With a collision-limit estimate on ωB97M-V//PBE0-D3(BJ) with Lindemann falloff, we obtain for the gas-phase reaction cyclo[CH2CH2CH2CH2CH2CH2CHCH] → cyclo[CH2CH2CH2CH2CH2CHCHCH] + H (remark: not checked against measurements) an upper bound on the rate constant as log10(k/s⁻¹), 300 °C, 100 Pa N₂ of -15.0.
With a collision-limit estimate on PBE0-D3(BJ) with Lindemann falloff, we obtain for the gas-phase reaction IrH(CO)4 → Ir(CO)4 + H (remark: not checked against measurements) an upper bound on the rate constant as log10(k/s⁻¹), 300 °C, 100 Pa N₂ of -10.2.
With transition-state theory on CCSD(T)//PBE0-D3(BJ) with Lindemann falloff, we obtain for the gas-phase reaction Al(EtCp)(CH3)2 → AlH(CH3)2 + cyclo[C(CHCH3)CHCHCHCH] (remark: the same calculation in ωB97M-V missed its lab check on main-group rates; the saddle lies below the separated products; a bond opens before this saddle, over an unknown barrier) an upper bound on the rate constant as log10(k/s⁻¹), 300 °C, 100 Pa N₂ of -2.3.
Calculations on the gas-phase reaction CH2CHCHCH2 → CH2CHCCH2 + H with a collision-limit estimate on ωB97M-V//PBE0-D3(BJ) with Lindemann falloff (remark: not checked against measurements) yield an upper bound on the rate constant as log10(k/s⁻¹), 300 °C, 100 Pa N₂ of -20.2.